Tsu-Esaki tunnelling with the PBEsol/HSE06 barrier and PBEsol band mass gives TiN-gated 1.8 nm HfO2 on 0.7 nm SiO2 IL (Ti ×1 in cap plane, N ×2 in O plane) a log10 gate leakage of -2.41 A/cm². Tsu-Esaki tunnelling with the PBEsol/HSE06 barrier and PBEsol band mass gives WC/HfO2 (2.8 nm)/SiO2 (0.4 nm) with 1 N in the oxygen plane and 2 Pt in the contact plane a log10 gate leakage of -7.96 A/cm². Tsu-Esaki tunnelling with the PBEsol/HSE06 barrier and PBEsol band mass predicts that ZrN on 2.3 nm HfO2 and 0.7 nm SiO2, cap plane with 1 Ti and 1 Zr, oxygen plane with 3 vacant, contact plane with 4 vacant, second plane with 3 O has a log10 gate leakage of -3.86 A/cm². Tsu-Esaki tunnelling with the PBEsol/HSE06 barrier and PBEsol band mass gives the high-k/metal gate stack of TaC over 1.8 nm HfO2 over 0.7 nm SiO2 with 3 N incorporated in the oxygen plane a log10 gate leakage of -2.92 A/cm².